Simulation summary

DD-r²SCANH gives HfZrGe2O8 in I-4m2 a computed band-gap energy of 7.44 eV.

HISS predicts that TaIrNiAl in R3m has a V/N of 14.1 A^3/atom.